First-principles data

1. tetragonal BaO2: DFT-PBE calculated min. direct gap 2.311 eV
2. monoclinic PbGeSSe (space group Pm, monoclinic), -2.4% biaxial strain parallel to (001): rev-vdW-DF2 lattice constant a 4.278 Å, b 3.944 Å, lattice constant c 11.49 Å, density ρ 6.698 g/cm3, mean distance to the closest neighbouring atom 2.654 Å, minimum distance from Se to its nearest neighbors 2.610 Å
3. 2H-AgCoO2 (space group P63/mmc): DFT-PBEsol V/N 10.7 Å³/atom
4. In5P3As2 (space group R3m): PET-OMat-S+D3(BJ) (machine-learned potential) V/N 26.7 Å³/atom
5. cubic Mg7Ta (space group Fm-3m, cubic): DFT-PBE minimum optical phonon frequency ω_min at the Γ point (imaginary modes negative) 89.69 cm⁻¹
6. trigonal Cu4InGa3O8 (space group P-3m1, trigonal), +3% biaxial strain in (0001), no Poisson relaxation: DFT-PBE strain energy per atom 16.13 meV per atom, average in-plane normal stress (+ tensile, − compressive) 6.998 GPa
7. monoclinic Ni3Fe (space group P2/m, monoclinic): DFT-r2SCAN (remark: doubtful: it includes the strain energy of another functional's geometry) formation energy from the elements -0.05 eV atom⁻¹
8. hexagonal MoReSe4 (space group P-6m2, hexagonal), at 1.5 GPa: DFT (LDA) average DOS within approximately ±0.2 eV of the Fermi level 0.569 states/eV per atom
9. hexagonal Sc2InGaO6 (space group P-6m2, hexagonal): DFT-r2SCAN (remark: doubtful: it includes the strain energy of another functional's geometry) formation energy from the elements -2.84 eV atom⁻¹
10. orthorhombic Pb3S2Se (space group Cmmm, orthorhombic): PET-OMAD-S (machine-learned potential) formation energy from the elements -0.54 eV atom⁻¹
11. cubic BaTiO3 (space group Pm-3m, cubic): DFT-PBEsol calculated min. direct gap 1.885 eV; vs measured: band gap 3.41 eV (thermal gap from high-temperature equilibrium conductivity (above 600 C), conductivity minimum vs PO2)
12. monoclinic In3AlN4 (space group Pm, monoclinic), +3% biaxial strain parallel to (001): DFT-PBEsol V/N 14.6 Å³/atom
13. zinc-blende AlAs (space group F-43m, cubic), +0.75% uniaxial strain parallel to [111]: DFT-PBEsol hole effective mass mh* harmonically averaged over directions 0.231 m_0, strain energy per atom 0.478 meV per atom, uniaxial stress (tension positive) 0.932 GPa
14. orthorhombic RuIrAg2Al5 (space group Pmm2, orthorhombic): PET-OMat-S (machine-learned potential) V/N 18.6 Å³/atom
15. half-Heusler LuNiSb (space group F-43m, cubic): DFT-PBEsol formation energy from the elements -0.91 eV atom⁻¹
16. rhombohedral ScInN2 (space group R-3m, rhombohedral), -3% uniaxial strain parallel to [0001]: DFT-PBE calculated min. direct gap 1.601 eV
17. trigonal Si2SeCTe5 (space group P3m1, trigonal), at 1 GPa: DFT (LDA) calculated band-gap energy 0.00 eV
18. Cs2Pb2Cl3Br3 (space group Cm), -0.8% biaxial strain in the (100) plane: DFT (LDA) longest center-to-vertex distance in the Cl coordination polyhedron 2.845 Å, ε⊥ (normal to the (100) plane) 0.914 %
19. tetragonal GaAl2F9 (space group P4/mmm, tetragonal): DFT-PBE V/N 12.7 Å³/atom
20. Ti2SeS (space group Imm2): LAK average DOS within approximately ±0.2 eV of the Fermi level 0.161 states/eV per atom, mean Fermi velocity ⟨vF⟩ 2.495 10⁵ m/s
21. CsCl-type FeAl, +0.8% biaxial strain parallel to (001): DFT-PBE density ρ 5.750 g/cm3, mean distance to the closest neighbouring atom 2.495 Å, minimum distance from Al to its nearest neighbors 2.495 Å, longest center-to-vertex distance in the Al coordination polyhedron 2.495 Å, ε⊥ (normal to the (001) plane) -0.824 %; vs measured: unstrained FeAl (Pm-3m): density 5.56 g/cm³
22. hcp Mg (space group P63/mmc), +0.75% uniaxial strain along [11-20]: DFT-PBEsol minimum optical phonon frequency ω_min at the Γ point (imaginary modes negative) 126.4 cm⁻¹
23. cubic Cs2NaGdCl6 (space group Fm-3m, cubic): PBE+U V/N 33.0 Å³/atom
24. arsenopyrite (FeAsS): DFT-r2SCAN (remark: doubtful) hole effective mass mh* harmonically averaged over directions 1.566 m_0